We ran BEEF-vdW on Ba2Ag4InSn3 in P-4m2 and found that its DOS near E$_F$ (about ±0.4 eV) is 0.521 states/eV per atom.

When a neutral Sr vacancy in SrCuGa6 in P4/mmm (32-atom cell) is calculated with PBEsol, the DOS near E$_F$ (about ±0.4 eV) is 0.256 states/eV per atom.

When a neutral nitrogen vacancy ($\mathrm{V_{N}}$) (next to 1 Mo, 4 Ti and 1 Zr) in Zr$_2$Ti$_4$MoN$_7$ (zirconium titanium molybdenum nitride) in P-1 (42-atom supercell) is calculated with HSEsol (remark: doubtful: the cells may differ in a second way, such as a distortion that only some of them made, so their differences needn't come from the stated change), the DOS near E$_F$ (about ±0.4 eV) is 0.293 states/eV per atom.

We ran r2SCAN on MnFe8Pt2Pd in Pm (remark: not the ground state) and found that its DOS near E$_F$ (about ±0.4 eV) is 0.758 states/eV per atom, its spin polarisation near the Fermi level is -60.55 % and its maximum spin magnetic moment on a single atom is 3.570 μB.